Task: estimate the r2SCAN+rVV10 result for RbInBr₂(101̄1) (R3̄m) (remark: perhaps lowered by a distortion).
Answer: γ_surf 0.18 J/m2

Task: estimate the r²SCAN result for MnCoCuGe₂(101̄2) (P3m1).
Answer: γ_surf 1.24 J/m2

Task: estimate the r²SCAN result for In₄GeSb₂Te(102) (I4̄2m).
Answer: γ_surf 0.46 J/m2

Task: estimate the r²SCAN result for Dy₄NiZn(100) (F4̄3m) (NSP calculation).
Answer: γ_surf 1.20 J/m2

Q: What does r²SCAN give for Zr₃SnO₈(211) (P4̄3m)?
A: The γ_surf is 1.39 J/m2.

Q: What does r2SCAN+rVV10 give for Cd₄SeS₃(230) (Pmn2₁)?
A: The γ_surf is 0.51 J/m2.

Task: estimate the r²SCAN result for AcFe₂H₆(112̄2) (P6/mmm).
Answer: γ_surf 0.82 J/m2

Task: estimate the r2SCAN+rVV10 result for As₁₆S₁₇(110) (P1).
Answer: γ_surf 0.15 J/m2

Q: What does r²SCAN give for KIrSe₂(0001) (P3̄m1)?
A: The γ_surf is 0.56 J/m2.

Task: estimate the r2SCAN+rVV10 result for Zn₂GeSiP₄(101) (I4̄).
Answer: γ_surf 1.15 J/m2

Task: estimate the r²SCAN result for the (110) surface of SrAg2GeS4 (Ama2).
Answer: γ_surf 0.37 J/m2

Q: What does GGA-PBEsol give for the (20-21) surface of Th2NbB6C3 (P6/mmm)?
A: The γ_surf is 2.27 J/m2.

Q: What does r²SCAN give for Ti₅TaOs₄(101̄7) (R3̄m)?
A: The γ_surf is 2.95 J/m2.

Q: What does r2SCAN+rVV10 give for C₂₂H₄O₂F₈(010) (P1̄)?
A: The γ_surf is 0.13 J/m2.

Task: estimate the r2SCAN+U result for MgMo₂O₄(100) (Fd3̄m) (remark: may be polar).
Answer: γ_surf 1.89 J/m2

Q: What does r²SCAN give for the (130) surface of Sc6SbSe4 (Cmcm)?
A: The γ_surf is 0.61 J/m2.